DFT results

formula & symmetry & system & functional & remark & top zone-centre optical mode [cm-1] \\
\hline
ordered Cd0.8Hg0.2S & Imm2 & (001) plane strained biaxially by +3%, remaining dimensions unchanged & Stillinger-Weber (force field) & without LO-TO splitting & 363 \\
TaNbC2 & P-6m2 & +1.6% biaxial strain in the (0001) plane, other dimensions held & DFT (PBE) & without LO-TO splitting & 665 \\